Simulation summary

PdAu<sub>2</sub>Zn (space group I-4m2, No. 119) by PBEsol -> E<sub>f</sub> -0.27 eV atom⁻¹
ordered NbNiSi<sub>0.5</sub>Ge<sub>0.5</sub> (space group Imma, No. 74) by r²SCAN -> E<sub>f</sub> -0.60 eV atom⁻¹
La<sub>2</sub>Ru<sub>3</sub>Co (space group R-3m, No. 166) by BLYP (remark: doubtful: it includes the strain energy of another functional's geometry) -> E<sub>f</sub> -0.07 eV atom⁻¹
KRhSe<sub>2</sub> (space group P-3m1, No. 164) by HSE06 (remark: doubtful: it includes the strain energy of another functional's geometry) -> E<sub>f</sub> -0.93 eV atom⁻¹